Computed values

KGeAs [R3m]
functional: r²SCAN
m$_h$* (harmonic average over directions): 0.333 m_0

Li$_2$SnPbBr$_6$ [Pm]
functional: r²SCAN
m$_h$* (harmonic average over directions): 2.237 m_0
maximum phonon frequency at Γ (simulation cell): 335.1 cm^-1
mixing energy relative to LiSnBr$_3$ and LiPbBr$_3$ in the P21/m structure: 0.548 meV per atom

Cs$_2$ThAu$_2$Se$_4$ [C2/m]
functional: GGA-PBEsol
remark: doubtful
m$_h$* (harmonic average over directions): 1.154 m_0

MgCdHgTe$_3$ [Cm]
functional: GGA-PBEsol
m$_h$* (harmonic average over directions): 0.172 m_0
isotropic shear modulus μ (Hill approximation): 13.03 GPa
Young's modulus (Voigt–Reuss–Hill average): 35.24 GPa
polycrystalline Poisson's ratio ν (Hill average): 0.352
polycrystalline longitudinal sound velocity: 3.121 km s⁻¹